Simulation summary

r2SCAN predicts that 19H-SiC [P3m1] (+1.5% biaxial strain in the (0001) plane) has an E(ε) − E(0) of 8.674 meV/atom and an average in-plane normal stress (+ tensile, − compressive) of 8.813 GPa.
PBE+D4 predicts that Ga4AlP2As3 [R3m] (-1.5% biaxial strain in the (0001) plane) has an E(ε) − E(0) of 5.292 meV/atom and an average in-plane normal stress (+ tensile, − compressive) of -2.743 GPa.